Calculated properties

| crystal | space group | system | theory | remark | result |
|---|---|---|---|---|---|
| silver magnesium manganese oxide Ag2MgMnO4 | #13 | temperature: 300 | r2SCAN meta-GGA | without scattering by spins | lattice thermal conductivity along the most conductive direction at room temperature (BTE, r2SCAN) 29.52 W/m-K; isotopically pure average lattice thermal conductivity at room temperature (r2SCAN, BTE) 20.66 W/m-K; r2SCAN-BTE κl ∥ a at room temperature 28.73 W/m-K; κph(300 K) parallel to b from the Peierls–Boltzmann equation at the r²SCAN level 13.54 W/m-K; κL along c at room temperature (r2SCAN-BTE) 17.84 W/m-K |
| Ho3CrO6 | R-3 | - | HSE06 hybrid DFT | 4f levels left out | calculated lowest direct bandgap 5.07 eV; calculated electronic band gap Eg with SOC included 4.82 eV |
| delta-WN | P-6m2 | - | r2SCAN meta-GGA | - | net spin moment 0.0 Bohr magnetons per atom |
| europium gadolinium aluminum oxide EuGdAlO4 | #107 | - | r2SCAN meta-GGA | - | formation energy per atom -3.4 eV per atom |